Task: estimate the PET-MAD-S 1.6 (machine-learned potential) result for trigonal AlGaN₂ in P3m1, no. 156.
Answer: atomic volume 10.9 Å³/atom